First-principles data

compound & symmetry & system & theory & remark & result \\
\hline
Ir1 Mg2 Ni1 & Fm-3m & - & r2SCAN & without LO-TO splitting & highest phonon wavenumber at q = 0 (without LO–TO splitting) 342 cm⁻¹ \\
MgZrIrTl & F-43m & - & PBEsol & - & mean atomic volume 18 Å^3/atom \\
N2 W3 & R-3m & - & r²SCAN+rVV10 & - & enthalpy of formation -0.3 eV per atom \\
Ca6 O8 Sn1 & Fm-3m & - & PBEsol & - & elastic modulus C44 66.33 GPa; isotropic Poisson ratio (VRH) 0.235; polycrystalline longitudinal sound velocity 7.220 km/s; aggregate shear-wave velocity V_S 4.248 km/s; Debye characteristic temperature from elastic data 578.0 K \\
Co3 Ge2 Pt1 & P4mm & - & MACE-MPA-0 (machine-learned potential) & - & highest Gamma-point phonon wavenumber of the calculated cell 306.0 cm⁻¹ \\
Pt1 S6 Sn2 & C2/m & - & r²SCAN+rVV10 & - & effective mass of electrons 0.46 mₑ \\
scandium disilicide & P21/m & using the TiSi2 cell parameters & rev-vdW-DF2 & - & calculated bandgap 0.0 eV \\
copper trifluoride & R-3c & biaxially strained by -2.4% in the (10-10) plane & PBEsol & - & mean atomic volume 12 Å^3/atom \\
Ag1 P1 S1 & Pnma & at 1.5 GPa & HSE06 & - & calculated minimum vertical band gap 1.026 eV \\
tellurium disulfide & R-3m & - & rVV10 & - & mean atomic volume 26 Å^3/atom \\
Al2 Ga3 N5 & I-4m2 & at 2 GPa & mBEEF & - & mean atomic volume 11 Å^3/atom \\
RbLi2AsBr6 & R-3 & - & LDA & - & effective mass of electrons 0.68 mₑ \\
cadmium germanium nitride & I-42d & - & PBEsol+D3(BJ) & - & calculated bandgap 0.8 eV \\
F6 K1 Rh1 Sr1 & P312 & biaxially strained by +0.5% in the (11-20) plane & PBEsol & - & lowest zone-center optical phonon frequency (negative if imaginary) -43.50 cm⁻¹; mean electronic dielectric constant ε_∞ 2.413; polarization-averaged long-wavelength refractive index 1.554 \\
Ag1 Ca2 In1 Te4 & I-42m & - & PET-MAD-S 1.6+D3(BJ) (machine-learned potential) & - & mean atomic volume 38 Å^3/atom \\
PtAu2Cu4 & I4/mmm & - & MACE-MPA-0 (machine-learned potential) & - & bulk modulus 129 GPa \\